SrGa2Si2O8 (C2/c) by r²SCAN → bulk elastic modulus 84 GPa
Zr4Cd2GaN2 (R3m) by r²SCAN → bulk elastic modulus 125 GPa